DFT results

We ran DFT (r2SCAN) on the bound Cl–vacancy pair, with the vacancy on the Ta site, in tantalum(III) nitride (P-6m2) (Cl coordination: 6 N + 7 Ta, vacancy E_f included, Cl ref.: HCl with H2 evolved, Ta ref.: pure element) (remark: not checked against measurements) and found that its E_sol (no ZPE) is 8.07 eV and its heat of solution with zero-point correction is 8.07 eV.

When Tc(Zr) in monoclinic zirconium(IV) oxide (P21/c) (spin magnetic moments of 1 and 2 μB in charge states -2 and -3, respectively) is calculated with DFT (r2SCAN) (remark: the spin is unsure; one charge is never the lowest (negative U); one charge would lose its carrier to a band; this method missed its lab check), the (-2/-3) charge transition level above the VBM is 4.26 eV and the (-2/-3) charge transition level below the CBM is -0.11 eV.

When the gas-phase abstraction Si(CH3)4 + H → Si(CH2)(CH3)3 + H2 is calculated with transition-state theory with Eckart tunneling on PW6B95-D3(BJ)//ωB97X-D3(BJ), the log₁₀[k∞(100 °C)/(cm³ molec⁻¹ s⁻¹)] is -13.7, the log₁₀[k∞(200 °C)/(cm³ molec⁻¹ s⁻¹)] is -12.9, the log₁₀[k∞(300 °C)/(cm³ molec⁻¹ s⁻¹)] is -12.3 and the log₁₀[k∞(400 °C)/(cm³ molec⁻¹ s⁻¹)] is -11.9.

When Si(i) in Ga7AlAs8 (F-43m) (atomically ordered alloy) is calculated with hybrid DFT (HSE06), the minimum Si–Ga interatomic distance in charge state +2 is 2.64 Å and the minimum Si–Ga interatomic distance in charge state 0 is 2.26 Å.

When the transition state for the gas-phase protolysis reaction MoO2Cl2 + CH3CH2OH → MoO2(CH3CH2O)Cl + HCl (reaction path with 2S+1 = 1) is calculated with ωB97X-D3(BJ), the absolute value of the imaginary frequency is 686 cm^-1 and the net charge of the first reactant fragment from Hirshfeld population analysis is -0.09 e.

We ran PBEsol on r2SCAN+rVV10 geometries on a substrate-free film of 6 cation layers cut parallel to (0001) from a wurtzite-type ZnO crystal (P63mc) (2×2 supercell, 1 OH⁻ adsorbed on the positive surface and as many H⁺ on the negative surface per 36 Å² cell) (remark: not checked against measurements; unsure, as the film's gap is nearly or fully closed in r2SCAN+rVV10; includes the effect of the field from its faces' net charge) and found that its slab energy in excess of the bulk crystal and free H2O at 0 K, divided by the total area of both surfaces is 0.940 J/m² and its relative energy (bulk P63mc wurtzite plus free H2O at 0 K set to zero) is 176.8 meV per cation.

We ran optB88-vdW//rev-vdW-DF2 on the step SiCH3* + H* → CH4* + Si* on the (111) facet of Pt (remark: the same calculation in rev-vdW-DF2 missed its lab check) and found that its E_act vs. separately adsorbed reactants is 2.17 eV.

When held-flat layered hexagonal AlN with 6.25% O substituting on the anion sublattice and 2.08% charge-compensating vacancies on the cation sublattice (clamped to the wurtzite phase's (0001) plane at -2% biaxial strain, Al47N45O3 cell) is calculated with DFT (r2SCAN) (remark: not checked against measurements), the relative energy (wurtzite film = 0) is 568.3 meV per formula unit.

We ran rev-vdW-DF2 on the reaction AlH3(N(CH3)3)* → AlH2(N(CH3)3)* + H* on Rh(111) precovered with 1.9 acac per nm² (1.57 nm² cell, acac: acetylacetonate) and found that its d(Al–H) at the transition state for the bond being cleaved is 2.35 Å, its magnitude of the imaginary frequency at the transition state in the rigid-slab approximation is 375 cm^-1, its net atomic Bader charges summed over the adsorbate in the transition state is 1.36 e and its ZPE correction to the forward barrier is -0.03 eV.

When the prereaction complex for gas-phase formation of Nb(HCOO)(CH3)2Cl2 and CH4 from Nb(CH3)3Cl2 and HCOOH by protonolysis (singlet state) is calculated with ωB97X-D3(BJ), the entropy relative to the separated reactants at 298 K and 1 bar is -162.7 J/(mol K), the length of the extra chlorine-hydrogen bond connecting the two reaction partners is 2.13 Å, the Cl–H Mayer BO (additional inter-reactant bond) is 0.13 and the net charge of the first reactant fragment from Hirshfeld population analysis is -0.09 e.

When Li(i)–Sn(Hf) in monoclinic hafnium(IV) oxide (P21/c) (net magnetization 1 μB (q = 0), 0 μB (q = -1), metastable geometry for q = 0) is calculated with HISS (remark: one charge is never the lowest (negative U); such values missed their lab check), the Eem for electron capture at q = 0 (vertical, if radiative) is 0.62 eV and the vertical defect-to-conduction-band transition energy, initial charge -1 is 3.16 eV.

When the reaction Si-O + NH3 → Si-NH2 + H-O of one molecule with one Si-O bond in amorphous Zn2SiO4 (at one 1.64 Å bond picked as typical, with the attacked Si bonded to 4 O, and the leaving O to 1 Si and 2 Zn at angles of 121° and 125° to the bond, in the product) is calculated with r2SCAN+rVV10 (remark: a learned potential made the glass; other bonds change too), the Bader charge on Si at the site of attack is 3.19 e, the net Bader charge on the departing O is -1.31 e, the atoms-in-molecules (AIM) net charge of the molecule's nitrogen is -1.64 e and the net atomic charge of the transferred H from Bader analysis is 0.63 e.